Task: estimate the r2SCAN meta-GGA result for a Zn atom (neighbours O at 1.87, 1.95, 1.96 and 1.97 Å; nearest metal Zn at 3.02 Å) in amorphous Ga-Zn oxide (Ga:Zn = 1:1) (defect-free, quenched sample 1) (remark: not checked against measurements; a learned potential made the glass).
Answer: initial-state Zn 1s binding-energy shift (relative to its element's mean in the defect-free film) -0.34 eV

Q: What does r2SCAN meta-GGA give for a Zn atom (bonded to 4 O; 3.40 Å from the defect) at an O vacancy (charge +2; the missing O was bonded to 1 In and 3 Zn; nearest metals Zn at 2.4 Å, Zn at 2.4 Å, Zn at 2.4 Å, In at 2.6 Å and Zn at 3.1 Å) in amorphous mixed oxide of indium, gallium and zinc in the atomic proportions 1:1:4 (remark: not checked against measurements; a learned potential made the glass; includes a lasting rearrangement of the glass; without the cell's charged background, about 0.2 eV higher per unit of positive charge; with the core hole its sign may differ)?
A: The initial-state Zn 1s binding-energy shift (relative to its element's mean in the defect-free film) is -0.01 eV and the initial-state Zn 1s binding-energy shift (relative to the same atom without the defect) is 0.20 eV.

Task: estimate the r2SCAN meta-GGA result for a Zn atom (bonded to 3 O; to 4 O without the defect; 2.56 Å from the defect) at an O vacancy (charge 0; the missing O was bonded to 2 Ga and 1 Zn; nearest metals Ga at 1.6 Å, Ga at 1.7 Å, Zn at 2.6 Å, Ga at 3.3 Å and Zn at 3.5 Å) in InGaZnO4 (amorphous, low density, 5.24 g/cm³) (remark: not checked against measurements; a learned potential made the glass; with the core hole its sign may differ).
Answer: initial-state Zn 1s binding-energy shift (relative to its element's mean in the defect-free film) 1.45 eV and initial-state Zn 1s binding-energy shift (relative to the same atom without the defect) 0.80 eV

Q: What does r2SCAN meta-GGA give for a Zn atom (bonded to 4 O; 3.67 Å from the defect) at interstitial H (charge -1; as H on metal; nearest metals Zn at 1.6 Å, Zn at 1.8 Å, Ga at 2.8 Å, Ga at 2.9 Å and Ga at 3.1 Å) in amorphous Ga-Zn mixed oxide with a molar Ga-to-Zn ratio of 1:2 (remark: not checked against measurements; a learned potential made the glass; usually not the lowest form at this charge; without the cell's charged background, about 0.2 eV higher per unit of positive charge; with the core hole its sign may differ)?
A: The initial-state Zn 1s binding-energy shift (relative to its element's mean in the defect-free film) is 0.23 eV and the initial-state Zn 1s binding-energy shift (relative to the same atom without the defect) is -0.05 eV.

Task: estimate the r2SCAN meta-GGA result for a Zn atom (neighbours O at 1.93, 1.93, 2.05 and 2.15 Å; nearest metal In at 3.10 Å) in amorphous mixed oxide of indium, gallium and zinc in the atomic proportions 3:1:2 (quenched sample no. 3, free of defects) (remark: not checked against measurements; a learned potential made the glass).
Answer: initial-state Zn 1s binding-energy shift (relative to its element's mean in the defect-free film) 0.12 eV

Task: estimate the r2SCAN meta-GGA result for a Zn atom (bonded to 4 O; 2.40 Å from the defect) at interstitial H (charge -1; as a hydroxyl; nearest metals Ga at 2.3 Å, Zn at 2.4 Å, Zn at 2.7 Å, Zn at 2.8 Å and In at 3.0 Å) in amorphous mixed oxide of indium, gallium and zinc in the atomic proportions 1:3:6 (remark: not checked against measurements; a learned potential made the glass; metals trap two of the electrons, and in HSE06 such forms are almost never as stable as charge +1; without the cell's charged background, about 0.2 eV higher per unit of positive charge; with the core hole its sign may differ).
Answer: initial-state Zn 1s binding-energy shift (relative to its element's mean in the defect-free film) 0.26 eV and initial-state Zn 1s binding-energy shift (relative to the same atom without the defect) 0.58 eV

Task: estimate the r2SCAN meta-GGA result for a Zn atom (bonded to 3 O; 3.74 Å from the defect) at interstitial H (charge +1; as a hydroxyl; nearest metals Ga at 2.4 Å, Zn at 2.6 Å, In at 2.6 Å, Ga at 2.7 Å and Zn at 2.9 Å) in amorphous mixed oxide of indium, gallium and zinc in the atomic proportions 1:3:2 (remark: not checked against measurements; a learned potential made the glass; without the cell's charged background, about 0.2 eV higher per unit of positive charge; with the core hole its sign may differ).
Answer: initial-state Zn 1s binding-energy shift (relative to its element's mean in the defect-free film) 0.69 eV and initial-state Zn 1s binding-energy shift (relative to the same atom without the defect) 0.03 eV

Task: estimate the r2SCAN meta-GGA result for a Zn atom (bonded to 4 O; 3.27 Å from the defect) at interstitial H (charge -1; as H on metal; nearest metals Zn at 1.7 Å, Zn at 1.8 Å, Zn at 2.6 Å, Zn at 3.3 Å and Zn at 3.3 Å) in amorphous Ga-Zn mixed oxide with a molar Ga-to-Zn ratio of 1:5 (remark: not checked against measurements; a learned potential made the glass; usually not the lowest form at this charge; without the cell's charged background, about 0.2 eV higher per unit of positive charge; with the core hole its sign may differ).
Answer: initial-state Zn 1s binding-energy shift (relative to its element's mean in the defect-free film) -0.07 eV and initial-state Zn 1s binding-energy shift (relative to the same atom without the defect) -0.03 eV